* Ni3In2VO8 [R-3m]: r2SCAN maximum local spin moment 1.650 μ_B
* HfTi3Si2Ge2 [Pm], ε_biax = -1.5% in the (001) plane: PBEsol electronic DOS in a window of about ±0.2 eV centered on the Fermi energy 0.313 states/eV per atom, elastic strain energy 5.990 meV/atom, average in-plane stress (tensile positive) -4.030 GPa